Crystal & Symmetry & System & Method & Remark & Result \\
\hline
Al₇BN₈ & Cm, no. 8 & Mg-for-B substitution (MgB), an ordered alloy, in the growth that favours it most, with chemical potentials relative to the elements of -0.85 eV for Mg and -1.72 eV for B & r2SCAN with HSE06 band edges & the host itself is unstable; the chemical potentials are unsure; not converged with the cell's size; not checked against measurements & formation energy with Fermi level at valence band top (charge -1) 0.23 eV; formation energy with Fermi level in mid gap -2.31 eV \\
reaction cyclo[C(CH2CH3)(Si)CHCHCHCH]* → (EtCp)* + Si* on Ni/Si-terminated NiSi(010) (axes b < a < c) & - & - & r2SCAN+rVV10//rev-vdW-DF2 & the same calculation in rev-vdW-DF2 missed its lab check & activation barrier from the adsorbed reactant 0.66 eV \\
gas-phase ion-pair formation e⁻ + FeCpH → FeCp⁺ + H⁻ + e⁻ & - & - & CCSD(T)//ωB97X-D3(BJ) & not checked against measurements & thermochemical threshold energy at 0 K 9.13 eV \\
gas-phase reaction SnMe3(iBu) → SnHMe3 + Me2C=CH2 & - & - & CCSD(T)//PBE0-D3(BJ) & not checked against measurements & reaction enthalpy at 298 K 91.7 kJ/mol \\
Mo(110) with one threefold-site O atom per two top-layer Mo atoms (2×1 periodicity) & - & reacted HF (split into F (on Mo) and H (on Mo)), coverage 0.89 per nm² & r2SCAN on r2SCAN+rVV10 geometries & other products may be lower & work function with the adsorbate 5.26 eV \\
gas-phase reaction HfF3Cl → HfF2Cl + F & - & - & ωB97M-V//PBE0-D3(BJ) & not checked against measurements & bond dissociation enthalpy at 298 K 663.3 kJ/mol; Gibbs energy of reaction at 298 K and 1 bar 620 kJ/mol; Gibbs energy of reaction at 500 K and 1 bar 591 kJ/mol; Gibbs energy of reaction at 700 K and 1 bar 562 kJ/mol \\
hafnium oxide (HfO₂) & Pca2₁, no. 29 & defect pair of an O monovacancy and an O monovacancy (VO–VO), in its lowest form at each charge & r²SCAN & the supercell may bias an open shell's anisotropy; not checked against measurements & lowest principal value of the elastic dipole (positive if it expands the crystal) (charge +1, Fermi level at the valence band top) -5.4 eV; middle principal value of the elastic dipole (positive if it expands the crystal) (charge +1, Fermi level at the valence band top) -3.5 eV; highest principal value of the elastic dipole (positive if it expands the crystal) (charge +1, Fermi level at the valence band top) -2.6 eV \\
the aqueous cleavage of the Si-N bond of Si(NH2)-NH at a corner of the cage Si4(NH)6, whose other corners bear H (a cluster model of silicon nitride) by acid hydrolysis with H3O⁺ & - & 3 further explicit waters, etchant at 1 mol/L, associative path & PBE0-D3(BJ)/SMD//B3LYP-D4 & this method missed its lab check; the change with temperature is unreliable; ωB97M-V's Si-N barriers are far below those from measured etch rates & log10 of the Eyring rate per bond in s⁻¹ (80 °C, 1 mol/L of etchant) 9.3; log10 of the Eyring rate per bond in s⁻¹ (160 °C, 1 mol/L of etchant) 9.9 \\
dimer-reconstructed Si(100)-(2×1) surface with each dimer atom capped by one Cl & - & etch step (*Ge)2SiCl2 + HCl(g) → (*Ge)SiCl3 + *GeH (HCl breaking the Si-Ge back bond; once the site has reacted with 1 Cl2; Ge in place of three of the site's Si neighbours), 1.18 nm² cell & HSE06-D3(BJ)//r2SCAN+rVV10 & not checked against measurements; includes the strain of a crowded layer & adsorption energy before reaction (negative if bound) -0.18 eV; reaction energy (from the separated reactants to the product) -0.06 eV; reaction energy (from the separated reactants to the product, at the best site found) -0.82 eV \\
(101) surface of α-cristobalite SiO₂ with a single-silanol density of 4.9 nm⁻² & - & Si atom (bonded to 2 H, and to O of the surface) of intact adsorbed SiH2, coverage 0.61 per nm² & PBEsol ΔSCF on r2SCAN+rVV10 geometries & its lab check passed, but had no case like this; at best metastable, as a reacted form is lower & core-level Si 2p3/2 binding energy (from the vacuum level of the adsorbate-free surface, calibrated to one measured line) 106.12 eV; core-level Si 2p3/2 binding-energy shift (relative to the substrate's own line) -2.28 eV \\
RuCl₂(CO)₂ on I/Ru(0001) at an I precoverage of 4.9 atoms/nm² & - & 1.02 nm² cell & r2SCAN+rVV10//rev-vdW-DF2 & the same calculation in rev-vdW-DF2 missed its lab check on clean surfaces & formation energy (against Ru(s), CH4(g), H2O(g), HCl(g) and H2(g)) 2.22 eV \\
niobium arsenide (NbAs) & I4₁md, no. 109 & self-supporting film (orientation (001), thickness 0.59 nm), 4 atomic layers, unlike faces with the top one Nb-terminated, with 8.3 N atoms/nm² adsorbed in an ordered layer on the top face, 300 K, current along the more conductive in-plane <100> axis & RPBE on rescaled r2SCAN geometries & not checked against measurements & ballistic conductance per width 5.98 G₀/nm; ballistic conductance per cross-sectional area 0.780 ×10¹⁵ S/m²; ratio to the bulk's ballistic conductance per area 14.6; ratio to the bulk's conductivity (at the same constant relaxation time) 11.1; ratio to the clean film's ballistic conductance (along the same crystal direction) 1.68 \\
beta-Si3N4 & P63/m & vacancy of Si next to interstitial O, charge +3, spin 1/2, about C1 symmetry, nucleus: N with 2 N at 1.35 to 1.36 Å and 1 O at 1.37 Å, part of the defect and with the most spin & PBEsol on HSE06 geometries & - & isotropic ¹⁴N hyperfine coupling a 46.4 MHz; axial ¹⁴N hyperfine coupling b (A∥ = a + 2b) 26.0 MHz; quadrupole coupling eQVzz/h of ¹⁴N -6.05 MHz; net spin on the atom (in its Voronoi cell) 0.402 electrons \\
reaction Ti(cyclo[CCHCHCHCH])(Cp)* → Ti(Cp)* + cyclo[CCHCHCHCH]* on Si-terminated C54-TiSi2(111) & - & - & RPBE//rev-vdW-DF2 & this method puts whole depositions too far uphill; the surface itself rearranges & reaction energy (each species adsorbed separately) -0.14 eV \\
cobalt monosilicide (CoSi) & P2₁3, no. 198 & interstitial O (Oᵢ), under 1 bar each of H2O and H2, if no compound forms & r²SCAN & not checked against measurements & log10 of the solubility in O atoms per host atom (100 °C) -50.2; log10 of the solubility in O atoms per host atom (400 °C) -28.8; log10 of the solubility in O atoms per host atom (800 °C) -18.8 \\
gas-phase dissociative electron attachment e⁻ + GeH2(NMe2)2 → GeH2(NMe2)⁻ + NMe2 & - & - & r2SCAN-D4//ωB97X-D3(BJ) & not checked against measurements & thermochemical threshold energy at 0 K 1.21 eV \\
wurtzite GaN alloyed with Ca and Nb at 33.3% and 16.7% of the cation sites, respectively & - & stress-free, one quasi-random Ga24Ca16Nb8N48 cell & r²SCAN & the same calculation in r2SCAN+rVV10 missed its lab check & optical permittivity perpendicular to c 6.02; optical permittivity along c 6.03 \\
Mo atom inserted into amorphous Zn₂SiO₄ & - & charge 0, mean over cells' lowest sites & r2SCAN+rVV10 on r2SCAN geometries & not checked against measurements; a learned potential made the glass; charge or spin leaves the guest in some cells; an electronic state is unsure & solution energy (against bulk Mo) 1.98 eV; solution energy (against a free Mo atom) -4.01 eV \\
amorphous In-Ga-Zn oxide (In:Ga:Zn = 2:1:2) & - & O atom (bonded to 1 In, 1 Ga and 2 Zn at 1.89 to 2.19 Å), defect-free, quenched sample 4 & r2SCAN with semicore states & such values missed their lab check; a learned potential made the glass & quadrupole coupling C_Q of ¹⁷O 3.36 MHz \\
hafnium silicate (HfSiO₄) & I4₁/amd, no. 141 & defect pair of an O monovacancy and an O monovacancy (VO–VO), charge -1, spin 1/2, about C1 symmetry, nucleus: Si with 3 O at 1.68 to 1.70 Å, 2.75 Å from the atom with the most spin & HSE06 & this charge is never the stable one & net spin on the atom (in its Voronoi cell) 0.096 electrons; net s spin on the atom (in its PAW sphere) 0.001 electrons; net p spin on the atom (in its PAW sphere) 0.012 electrons; net d spin on the atom (in its PAW sphere) 0.009 electrons \\
titanium arsenide (TiAs) & P6₃/mmc, no. 194 & r2SCAN structure & LAK + Boltzmann transport with a constant mean free path & the same calculation in r2SCAN missed its lab check & ordinary weak-field Hall coefficient at 295 K (negative if electron-like) (field along a) -1.08 ×10⁻¹⁰ m³/C; ordinary weak-field Hall coefficient at 295 K (negative if electron-like) (field along c) -3.52 ×10⁻¹⁰ m³/C; ordinary weak-field Hall coefficient at 295 K (negative if electron-like) (averaged over directions) -1.89 ×10⁻¹⁰ m³/C \\
Mo at the Σ9 (221)[11̄0] symmetric tilt grain boundary in fcc Cu & - & substituting for Cu, 5.21 solute atoms per nm² & r2SCAN + Landauer transport & this method missed its lab check on pure metals' clean boundaries; the solute changed the boundary's structure; may not be converged & specific resistance added to the clean boundary's 0.737 fΩ m²; specific resistance 0.986 fΩ m²; mean electron reflection probability 52.9 %; Landauer conductance per area 0.5364 ×10¹⁵ S/m² \\
beta-silicon carbide & - & Si monovacancy (VSi), net spin 0 μB at charge 0 and 1 μB at charge -1, in a metastable form at charge -1 & DD-r2SCAN & the spin is unsure; may be a broken-symmetry spin state & transition level above valence band (0/-1) 1.81 eV; transition level below conduction band (0/-1) 0.79 eV \\
polar Pca2₁ phase of HfO₂ doped with N on 3.12% of anion sites and compensated by vacancies on 1.56% of O sites & - & (111) film at -2% biaxial strain, Hf32O61N2 cell & r2SCAN+rVV10 & - & effective coordination number of Hf 6.7; mean bond length of Hf 2.118 Å; effective coordination number of O 3.4; mean bond length of O 2.117 Å; effective coordination number of N 3.9; mean bond length of N 2.111 Å \\
H:Si₀.₅Ge₀.₅(100)-(2×1) with both atoms of every dimer singly H-terminated & - & surface Si atom (bonded to Si and Ge, and to 2 F of the adsorbate; 0.6 Å below the adsorbate-free surface's top heavy atom) beside reacted ClF3 (split into Cl (on Si) and 3 × F (on Si)), coverage 0.82 per nm² & PBEsol ΔSCF on r2SCAN+rVV10 geometries & one random arrangement of the alloy; other products may be lower & core-level Si 2p3/2 binding energy (from the vacuum level of the adsorbate-free surface, calibrated to one measured line) 106.02 eV; core-level Si 2p3/2 binding-energy shift (relative to the substrate's own line) 1.93 eV \\
(111)-oriented TiN with O on every N site of the next growth layer and H attached to one of every three such O atoms & - & C atom (in C6H18HfN3; bonded to 3 H and N; one of 6 alike) of the adsorbed product of the step O-H* + Hf(NMe2)4 → O-Hf(NMe2)3* + HNMe2, coverage 1.08 per nm² & r2SCAN ΔSCF on r2SCAN+rVV10 geometries & not checked against measurements; an idealized termination; the product may have lower forms & initial-state part of the C 1s shift (relative to C bonded to 3 H and N in gaseous Hf(NMe2)4, after adding the adsorbate-free surface's work function) 0.07 eV \\
hexagonal lanthanum oxide & P3̄m1, no. 164 & interstitial Ni (Niᵢ), in the lowest form on its migration path & PBEsol & not checked against measurements & relaxation volume (charge 0) 19.5 Å³ \\
gaseous SiH4 & - & name: silane & ωB97M-V//ωB97X-D3(BJ) & not checked against measurements & adiabatic ionization energy (the cation is rearranged) 10.89 eV \\
InGaZnO₄ (amorphous, quench rate = 3 K/ps) & - & O atom (bonded to 2 In and 2 Zn; 3.09 Å from the defect) at an O vacancy holding one H (charge -1; as H on metal; the missing O was bonded to 2 In and 1 Ga; nearest metals Ga at 1.5 Å, In at 1.8 Å, In at 2.3 Å, Zn at 3.1 Å and Zn at 3.2 Å) & HSE06 on r2SCAN geometries & such values missed their lab check; a learned potential made the glass; it may ionize in a larger cell; metals trap two of the electrons, and in HSE06 such forms are almost never as stable as charge +1 & quadrupole coupling C_Q of ¹⁷O 2.61 MHz \\
2H-WSe₂:As (P63/mmc, 6.25% Se-site substitution, [As] = 2.0×10²¹ cm⁻³) & - & bulk layered crystal, periodic array of neutral dopants, at the undoped r2SCAN+rVV10 lattice, no spin-orbit coupling & LAK on r2SCAN+rVV10 geometries & not checked against measurements & energy of the conduction valley at 0.25 of the way from K to H relative to the band edge (undoped host) 0.263 eV; change on doping in the energy of the conduction valley at 0.25 of the way from K to H relative to the band edge -0.011 eV; depth of the valence valley at K below the valence band edge (undoped host) 0.223 eV; change on doping in the depth of the valence valley at K below the valence band edge 0.113 eV \\
Cu₂O(100) model of the Cu native oxide, with 5.6 bridging OH sites per nm² & - & reaction C6H6N* + H* → aniline at a full inhibitor layer of aniline (bound by aniline + OH* → C6H6N* + H2O; 4.2 per nm²), 1.43 nm² cell & rev-vdW-DF2//r2SCAN+rVV10 & r2SCAN+rVV10 missed its lab check on layers' densities and losses; a higher saddle may lie on the way & activation barrier 1.34 eV \\
regular C-C bond with added 2 H near the interface of SiO2 on the polar faces of 4H-SiC (model 4) & - & 1.1 Å into the 4H-SiC from interface 1, the Si face, (0001), of 4H-SiC against SiO2 & r²SCAN & one site in one model; the defect moves or rebonds away from this site; not checked against measurements & binding energy (positive if bound) relative to 2 free H atoms (charge +2 before and after) 5.35 eV; binding energy (positive if bound) relative to 2 free H atoms (charge +1 before and after) 5.44 eV; binding energy (positive if bound) relative to 2 free H atoms (charge 0 before and after) 4.75 eV; binding energy (positive if bound) relative to 2 free H atoms (Fermi level at the VBM of 4H-SiC) 4.75 eV; binding energy (positive if bound) relative to 2 free H atoms (Fermi level at mid-gap of 4H-SiC) 4.75 eV; binding energy (positive if bound) relative to 2 free H atoms (Fermi level at the CBM of 4H-SiC) 4.75 eV \\